First-principles data

compound	symmetry	case	theory	work function φ [eV]
orthorhombic RuIr2	No. 71	(010)-oriented surface	DFT-r2SCAN	4.83